DFT results

Task: estimate the r²SCAN result for K₂NaCuF₆ elpasolite.
Answer: c_V(298 K) 0.784 kJ/(kg K)